r2SCAN+rVV10 gives the reaction Mo(PhEt)2 → C16H19Mo* + H* (by C-H scission; Mo(PhEt)2 = bis(ethylbenzene)molybdenum) at a full inhibitor layer of bis(dimethylamino)dimethylsilane (bound by SiMe2(NMe2)2 → SiC6H17N2* + ½ H2; 2.0 per nm²), less one molecule per cell, on clean molybdenum (110) surface (slab cell with a surface area of 1.54 nm²) (remark: a spectator ligand has slipped on or left its metal) a qB(reacting Mo, TS) from Bader charge analysis of 0.00 e, a qB(reacting C, TS) from Bader charge analysis of -0.34 e and a qB(reacting H, TS) from Bader charge analysis of -0.15 e.

r2SCAN + Landauer transport predicts that the asymmetric 54.0° grain boundary (-2 -11 8)/(-4 -1 2) (Σ63) in CsCl-type RuAl (remark: this method missed its lab check on pure metals' clean boundaries; a lower structure may exist; a form of nearly equal energy has another resistance) has an area-specific resistance of 1.60 fΩ m², a mean electron reflectivity seen from the (-2 -11 8) grain of 68.7 %, a mean electron reflectivity seen from the (-4 -1 2) grain of 68.3 % and a ballistic Landauer conductance per unit area of 0.4273 ×10¹⁵ S/m².

r2SCAN + Landauer transport predicts that S interstitial at the asymmetric Σ75 (3 -4 0)/(2 -11 10) grain boundary in fcc Cu (misorientation 52.2°) (MLFF-screened site, rank 3 out of 62 counting from the most stable, areal solute concentration 1.04 atoms/nm²) (remark: this method missed its lab check on pure metals' clean boundaries) has an additional specific resistance due to the solute of 0.1 fΩ m², an area-specific resistance of 0.296 fΩ m², a 1 − T̄ (T̄ = mean electron transmission probability) of 25.7 % and a ballistic Landauer conductance per unit area of 0.8678 ×10¹⁵ S/m².

r2SCAN+rVV10 predicts that (1,3-cyclohexadiene)(p-cymene)ruthenium adsorbed on amorphous HfO2 with 6.7 OH per nm² (1.19 nm² cell) (remark: not checked against measurements; one patch of a glass that a learned potential made) has a ΔE_ads for the molecularly adsorbed state (negative = stable) of -1.44 eV.

r2SCAN gives interstitial C at the coincidence interface of Si-terminated NiSi2(111) with Si-terminated 3C-SiC(111) (one solute atom per 1.13 nm², matched at 9:13 surface cells, rotated by 13.9°, SiC strained by 2.9% and 2.9%) (remark: this method missed its lab check; an idealized interface, with no sites tried inside the SiC; the conductor would break within itself first) a solute-induced change in the work of separation per solute atom in the Rice-Wang model, solute on the NiSi2 side after fracture (negative = embrittling) of 0.35 eV and a change in interfacial work of separation ΔW_sep per area, solute on the NiSi2 side after fracture of 0.05 J m⁻².

r2SCAN predicts that In2O3:Ga (Ia-3, [Ga] = 4.8×10²⁰ cm⁻³, 1.56% of In sites) (neutral dopants periodically arranged on sites of symmetry -3 with 6-fold oxygen coordination, undoped lattice constants from r2SCAN, SOC omitted) (remark: not checked against measurements; another form is close in energy, and other methods may prefer it) has a number of free carriers per dopant atom in the host bands of 0.00.

HSE06 predicts that B on Ga's site next to interstitial N in wurtzite GaN (P63mc) (charge +1, spin 1, about Cs symmetry, nucleus: Ga with 4 N at 1.93 to 1.96 Å, 4.27 Å from the atom with the most spin, mean of 2 alike) (remark: the isotropic part lacks core polarization) has a smallest-magnitude principal value of the ⁶⁹Ga hyperfine tensor of 17.1 MHz, a middle principal value of A(⁶⁹Ga) by magnitude of 17.2 MHz and a ⁶⁹Ga principal hyperfine coupling constant (largest in magnitude) of 22.9 MHz.

harmonic transition-state theory on optB88-vdW//rev-vdW-DF2 gives dissociation of adsorbed SiH3 into SiH2* and H* on Si-terminated Mo5Si3(110) (remark: the same calculation in rev-vdW-DF2 missed its lab check on barriers) a log10 of the forward rate constant in s⁻¹ at 200 °C of 6.5, a log10 of the forward rate constant in s⁻¹ at 300 °C of 7.6, a log10 of the forward rate constant in s⁻¹ at 400 °C of 8.4 and a log10 of the reverse rate constant in s⁻¹ at 300 °C, per site at unit coverages of 7.2.